Ga₂AlZr₆N₃ [#12] by r²SCAN -> mean Ga–neighbor distance (12 nearest neighbors) 3.093 angstrom, mean Al–neighbor distance (12 nearest neighbors) 3.096 angstrom
GaAl₂Cu₂NiZrSc₂ [#38] by r²SCAN -> mean Ga–neighbor distance (12 nearest neighbors) 2.840 angstrom